DFT results

According to r²SCAN, ordered SrAg₂In₁.₅Al₀.₅ (#115) has an elastic shear modulus of 8.6 GPa, a modulus of elasticity of 24.5 GPa and a universal elastic anisotropy index of 2.4.